Computed values

| formula | symmetry | functional | result |
|---|---|---|---|
| monoclinic K3BiNi2O6 | C2/m | DFT-HSE06 | calculated minimum direct energy gap 2.84 eV; calculated fundamental gap including spin–orbit effects 2.84 eV |
| hexagonal Rb2K3AgP2 | P63/mmc | DFT-HSE06 | calculated energy band gap 1.00 eV |
| tetragonal CaTi4Ir5 | P4/mmm | DFT-r2SCAN | DOS at EF with SOC 0.68 per eV per atom; cohesive energy per atom with spin-orbit coupling (SOC) 6.10 eV per atom |
| TiNiPdCu | I-4m2 | DFT-r2SCAN | Re(ε) at 633 nm 5.4; imaginary permittivity ε″ at 633 nm 29 |